Simulation summary

formula & case & method & remark & 0 K thermochemical threshold energy [eV] \\
\hline
gas-phase dissociative electron attachment e⁻ + Ga(allyl)Me2 → GaMe2 + allyl⁻ & - & PBE0-D3(BJ)//ωB97X-D3(BJ) & not checked against measurements & 2.04 \\
gas-phase EI fragmentation TiCl$_{3}$(NC$_{4}$H$_{8}$) + e⁻ → [TiCl$_{2}$(NC$_{4}$H$_{8}$)]⁺ + Cl + 2e⁻ & ligand: pyrrolidino & PBE0-D3(BJ)//ωB97X-D3(BJ) & not checked against measurements & 11.54 \\
dissociative electron ionisation of an isolated Mo(CO)3(NH3) molecule into Mo(CO)2(NH3)⁺, neutral CO and 2 outgoing electrons & - & ωB97M-V//ωB97X-D3(BJ) & not checked against measurements; far from the other functionals; a ground state's spin is unsure & 8.44 \\
gas-phase dissociative ionization e⁻ + Zn(OtBu) → Zn + OtBu⁺ (rearranged) + 2 e⁻ & - & B2GP-PLYP-D3(BJ)//ωB97X-D3(BJ) & not checked against measurements & 7.18 \\
the gas-phase ion-pair formation e⁻ + WO(NH2)2 → W(NH2)2⁺ + O⁻ + e⁻ & - & ωB97M-V//ωB97X-D3(BJ) & not checked against measurements & 13.00 \\
O-loss channel forming TaF⁻ in DEA to gaseous TaOF & - & PBE0-D3(BJ)//ωB97X-D3(BJ) & not checked against measurements & 7.12 \\
e + SiH(NH$_{2}$) → NH$_{2}$ + SiH+ + 2e (dissociative ionization, gas phase) & - & r2SCAN-D4//ωB97X-D3(BJ) & not checked against measurements & 12.55 \\
the gas-phase dissociative electron attachment e⁻ + CaS → Ca + S⁻ & - & PBE0-D3(BJ)//ωB97X-D3(BJ) & not checked against measurements & 1.47 \\
gas-phase dissociative ionization e⁻ + InCpCl2 → InCl2 + Cp⁺ + 2 e⁻ & - & PBE0-D3(BJ)//ωB97X-D3(BJ) & not checked against measurements & 10.38 \\
O⁺ fragment ion production via e⁻ + RuOBr$_{4}$ → RuBr$_{4}$ + O⁺ + 2e⁻ in the gas phase & - & B2GP-PLYP-D3(BJ)//ωB97X-D3(BJ) & not checked against measurements & 17.52 \\
formation of the Sr(OH)⁺/OH⁻ ion pair in electron collisions with free Sr(OH)$_{2}$ molecules & - & B2GP-PLYP-D3(BJ)//ωB97X-D3(BJ) & not checked against measurements & 7.78 \\
gas-phase ion-pair formation e⁻ + Ru(allyl)2(cod) → Ru(allyl)(cod)⁺ + allyl⁻ + e⁻ & cod: 1,5-cyclooctadiene & ωB97M-V//ωB97X-D3(BJ) & not checked against measurements & 8.18 \\